First-principles data

Compound; Symmetry; System; Functional; Remark; Surface formation energy [J/m²]
BaMgPtGe2; I-4m2; (100) surface plane, 4.4 Å thick layer; HSE06; doubtful: it includes the strain energy of another functional's geometry; 0.69
YRhPdZn; F-43m; (110) surface plane, 6.8 Å thick layer; r2SCAN; -; 1.22
VPt3; Pm-3m; (311) surface, 7.0 Å film; HSE06; doubtful: it includes the strain energy of another functional's geometry; 2.39
Li2ZnGeO4; Pmn21; (010) surface, 11.0 Å film; HISS; doubtful: it includes the strain energy of another functional's geometry; 0.50
LuBiO4; P2/c; (001) surface plane, 10.8 Å thick layer; r2SCAN+SOC; doubtful: it includes the strain energy of another functional's geometry; 1.18
MnSb2 (manganese diantimonide); Pa-3; (111) surface plane, 3.7 Å thick layer; PBEsol; -; 0.58
TiMo2Al2; P4/mbm; (100) surface, 13.5 Å film; PBEsol; -; 2.80
CaPdBN; P4/nmm; (100) surface plane, 13.1 Å thick layer; LDA; doubtful: it includes the strain energy of another functional's geometry; 1.51
MgSi2O5; Cmcm; (001) surface plane, 14.4 Å thick layer; r2SCAN; -; 0.91
CsCu5Se3; Pmma; (100) surface plane, 5.0 Å thick layer; vdW-DF2; doubtful: it includes the strain energy of another functional's geometry; 0.38
Fe6Ga2Al; C2/m; (100) surface, 3.9 Å film; HSE06; doubtful: it includes the strain energy of another functional's geometry; 1.62
Ca4PtAu; P4/mmm; (101) surface plane, 16.2 Å thick layer; r2SCAN; -; 0.49
rock-salt zirconium nitride; Fm-3m; (001) surface plane, 9.1 Å thick layer; PBEsol; -; 1.67
YCuO3; Pnma; (100) surface, 9.3 Å film; HSE06; -; 1.02
CaMg2Zn9; C2/m; (100) surface plane, 8.5 Å thick layer; HSE06; doubtful: it includes the strain energy of another functional's geometry; 0.92
Ti2CrAg; P4/mmm; (110) surface plane, 6.4 Å thick layer; PET-OMat-S (machine-learned potential); -; 1.83
Cd2SSe; Pmmn; (100) surface plane, 5.8 Å thick layer; LDA; doubtful: it includes the strain energy of another functional's geometry; 1.00
SrPdP; P63/mmc; (11-20) surface, 8.2 Å film; r2SCAN+SOC; doubtful: it includes the strain energy of another functional's geometry; 1.12
HfNbAg; P4/nmm; (100) surface plane, 5.1 Å thick layer; HSEsol; doubtful: it includes the strain energy of another functional's geometry; 2.13
Ru4Ir4Co; I4/mmm; (110) surface plane, 11.3 Å thick layer; vdW-DF-cx; doubtful: it includes the strain energy of another functional's geometry; 3.94
MgMoN2; P63/mmc; (11-20) surface, 7.2 Å film; PBEsol; -; 3.42
Ta2W2C3Si; C2/m; (010) surface plane, 4.6 Å thick layer; TM; doubtful: it includes the strain energy of another functional's geometry; 2.86
CdHg2SeTe2; Cmc2_1; (010) surface plane, 7.8 Å thick layer; PBEsol; -; 0.18
NiCu; C2/m; (001) surface plane, 12.7 Å thick layer; r2SCAN; doubtful: it includes the strain energy of another functional's geometry; 2.03
ErSeO3Cl; Pnma; (010) surface plane, 6.9 Å thick layer; SevenNet-l3i5 (machine-learned potential); -; 0.32
Pt6Ni5Si; Cmmm; (010) surface plane, 11.5 Å thick layer; PET-OMat-S (machine-learned potential); -; 2.06
In2Ti2O7; C2/m; (110) surface plane, 15.6 Å thick layer; MACE-MPA-0 (machine-learned potential); -; 0.90
Ni8Cu3; C2/m; (100) surface plane, 3.8 Å thick layer; HSE06; doubtful: it includes the strain energy of another functional's geometry; 1.68
Sc3GeN; P4/mbm; (100) surface, 6.1 Å film; HSE06; doubtful: it includes the strain energy of another functional's geometry; 1.34
Ta6Ru5Rh; C2/m; (100) surface plane, 12.5 Å thick layer; HSE06; doubtful: it includes the strain energy of another functional's geometry; 3.20
Pd2Te; I4/mmm; (001) surface, 8.2 Å film; vdW-DF3-opt2; -; 1.35
Li2TaO3; C2/m; (010) surface plane, 8.8 Å thick layer; PBEsol; -; 1.84